Simulation summary

r²SCAN gives Mn2Al (P-62m) a near-Fermi-level density of states (DOS, window half-width ≈ 0.2 eV) of 0.730 states/eV per atom, a near-E_F spin polarization of -23.76 % and a largest single-site spin moment (m_max) of 2.867 μ_B.